According to rev-vdW-DF2 on r2SCAN+rVV10 geometries, one He atom on free-standing graphene with a divacancy whose 4 rim atoms each carry one H (remark: r2SCAN+rVV10 missed its lab check on the few such cases measured; partly strain, at r2SCAN+rVV10's lattice constant) has an energy of the penetration transition state with respect to the free gas of 1.88 eV and a permeation barrier from the physisorbed state of 1.91 eV.

At the RPBE-D3(0) on r2SCAN+rVV10 geometries level, one Ar atom on free-standing monolayer 1H-WSe2 with one Se vacancy in the upper face (remark: r2SCAN+rVV10 missed its lab check on the few such cases measured; new bonds form within the sheet; an electronic state is unsure) shows a relative energy ΔE at the minimum within the pore (free-gas reference) of 2.89 eV.